At the HSE06 on r2SCAN geometries level, an O atom (bonded to 1 In and 2 Ga; 2.32 Å from the defect) at an O vacancy (charge +2; the missing O was bonded to 2 In, 1 Ga and 1 Zn; nearest metals In at 2.3 Å, Zn at 2.4 Å, In at 2.4 Å, Ga at 2.7 Å and Zn at 3.2 Å) in amorphous InGaZnO₄ generated with a cooling rate of 3 K/ps (remark: such values missed their lab check; a learned potential made the glass) shows a C_Q(¹⁷O) of 5.78 MHz.
At the harmonic transition-state theory on RPBE//rev-vdW-DF2 level, the reaction AlBrCl* → AlBr* + Cl* on Al-terminated Al3Ta(110) shows a lg(k_fwd/s⁻¹) at 200 °C of 7.2, a lg(k_fwd/s⁻¹) at 300 °C of 8.1 and a lg(k_fwd/s⁻¹) at 400 °C of 8.8.
According to HSE06, NbGa3 in I4/mmm (r2SCAN structure) has a ballistic conductance per unit area across the (001) plane of 0.111 ×10¹⁵ S/m², a ballistic conductance per unit area across the (100) plane of 0.112 ×10¹⁵ S/m², a ballistic conductance per unit area across the (110) plane of 0.111 ×10¹⁵ S/m², a ballistic conductance per unit area across the (101) plane of 0.117 ×10¹⁵ S/m² and a ballistic conductance per unit area across the (111) plane of 0.114 ×10¹⁵ S/m².
According to RPBE//rev-vdW-DF2, the TaN(10-11) surface reaction Ta(NH)Br₂* → TaNBr₂* + H* (ε phase, N-terminated slab) (remark: this method puts whole depositions too far uphill) has a reaction energy relative to isolated adsorbed species, without coadsorbate interactions of -0.64 eV.